Calculated properties

wurtzite GaN in P63mc, N on Ga's site, net spin 0 μB at charge 0 and 1 μB at charge -1, in a metastable form at charge 0 | HISS + one-dimensional multiphonon theory with HSE06 coupling (remark: from an extrapolated curve; other routes probably dominate; depends on where the coupling is taken; such values missed their lab check badly, and real capture can be far faster) | direct non-radiative multiphonon capture cross-section for holes at room temperature, defect initially in charge state -1 1.3e-18 cm²
B4 ZnO, nitrogen interstitial, net spin 1 μB at charge +2 and 2 μB at charge +1, in a metastable form at charge +2 | DD-r2SCAN + one-dimensional multiphonon theory with HSE06 coupling (remark: one charge is never the lowest (negative U); other routes probably dominate; such values missed their lab check badly, and real capture can be far faster) | direct non-radiative multiphonon capture cross-section for holes at room temperature, defect initially in charge state +1 8e-24 cm²